Calculated properties

monoclinic CsRbK₂Au₂Sb₂ [Pm, #6], -0.5% biaxial strain in the (001) plane by r2SCAN → maximum distance from Au to its first-shell neighbors 2.659 Å, lattice strain perpendicular to the (001) planes 0.759 %